First-principles data

When the first TS of the aqueous AlCl2(H2O)-AsH2 + HBr reaction (Al-As bond breaking, cluster model of AlAs) (3 further explicit waters, etchant at 1 mol/L, its parts already together, direct path with no adduct; at this point: H transfer) is calculated with B3LYP-D4/C-PCM, the aluminum–arsenic separation along the bond to the leaving group is 2.451 Å and the unsigned wavenumber of the imaginary mode is 1062 1/cm.